Task: estimate the r2SCAN+rVV10 result for a free-standing (001) film of 6 cation layers cut from polar orthorhombic (Pca21) Hf0.5Zr0.5O2 (polar axis c, Hf and Zr in alternate planes, with 2 × (O replaced by 2 F) on each face per 26 Å² cell, faces named by its polarization as cut) (remark: not checked against measurements; the film left that phase as it relaxed, and what it became depends on the search).
Answer: area-normalized excess energy ΔE/2A (average of both faces, relative to the crystal and free HF and H2O at 0 K) -1.424 J m-2, ΔE vs. bulk m-phase (P21/c) and free HF and H2O at 0 K -352.5 meV per cation and E_vac at the face with positive polarisation charge referenced to E_vac at the face with negative polarisation charge 0.00 eV

Task: estimate the dielectric-dependent range-separated hybrid r2SCAN result for Ga-site Ge in free-standing GaTe single layer.
Answer: preferred charge state when the Fermi level lies at the middle of the band gap 1 e, highest stable charge state 1 e and lowest accessible stable charge state q -1 e

Task: estimate the rev-vdW-DF2 result for the reaction MoF6* + SiH3* → MoF5* + SiH3F* on Si-terminated Mo3Si(110) (remark: DFT didn't follow the whole path; further bonds break past the saddle).
Answer: breaking Mo-F bond distance at the TS 2.04 Å, TS F···Si distance (bond formation) 2.13 Å, ν_imag of the transition state (magnitude, slab frozen) 207 1/cm, transition-state net Bader charge of the adsorbate -1.86 e and ΔZPE‡ (forward) 0.03 eV

Task: estimate the rev-vdW-DF2//r2SCAN+rVV10 result for tetrakis(dimethylamido)hafnium adsorbed on a full inhibitor layer of butylphosphonic acid (bound by BuPO3H2 + OH* → PC4H10O3* + H2O; 4.7 per nm²), less one molecule per cell, on amorphous Ta2O5 with 4.7 OH per nm² (1.27 nm² cell) (remark: not checked against measurements; one patch of a glass that a learned potential made; the reference layer relaxed to a lower form; the slab has a lower form).
Answer: molecular adsorption energy (negative if bound) -0.72 eV